Simulation summary

Ba2IrH5 (I4mm) was studied in DFT (r2SCAN), where its atomic volume equals 16 Å³/atom.
BiInS3 (P21/m) (+0.8% biaxial strain in the (010) plane) was studied in DFT (r2SCAN) (remark: without LO-TO splitting), where its highest-frequency Γ mode without LO–TO splitting equals 298 1/cm.
ordered MgS₀.₅Se₀.₅ (I4̄2d) was studied in DFT (r2SCAN), where its calculated density equals 2.714 g/cm³, its ⟨d_NN⟩ equals 2.487 angstrom, its cell length a equals 5.807 angstrom, its lattice parameter c equals 11.59 angstrom and its average of the 4 shortest interatomic distances from the Mg site equals 2.514 angstrom.
RaInO6I (P312) (on the lattice of RaAlO6I) was studied in DFT (r2SCAN) (remark: without LO-TO splitting), where its highest-frequency Γ mode without LO–TO splitting equals 753 1/cm.
BaAsF (Cmcm) (+2% biaxial strain in the (001) plane) was studied in r2SCAN+SOC, where its atomic volume equals 25 Å³/atom.
Within SevenNet-0+D3(BJ) (machine-learned potential), MgCdZn₂TeS₃ (Cm) is found to have an atomic volume of 24 Å³/atom.
Within HSE06+D3, PH2F3 (Cmcm) is found to have a lattice parameter c of 6.164 angstrom, a calculated density of 2.130 g/cm³, a ⟨d_NN⟩ of 1.497 angstrom, a min. H–1NN distance of 1.382 angstrom and a maximum distance from H to its first-shell neighbors of 1.382 angstrom.
InSnCu4 (F-43m) was studied in DFT (PBEsol), where its density of electronic states g(E) within roughly 0.2 eV on either side of the Fermi level equals 0.234 states/eV per atom.
Within DFT (PBEsol), Ga7NP3As3 (R3m) is found to have an atomic volume of 20 Å³/atom.
Fe3Si4 (I4/mmm) was studied in DFT (r2SCAN), where its net magnetization equals 0.3 μB/atom.
RhSn₂ (I4/mcm) (+2% biaxial strain in the (110) plane) was studied in hybrid DFT (HSE06), where its lowest zone-center optical phonon frequency (negative if imaginary) equals 88.54 1/cm.
In₂Ga₃P₄Sb (R3m) (+0.8% biaxial strain in the (0001) plane) was studied in DFT (r2SCAN), where its atomic volume equals 24 Å³/atom.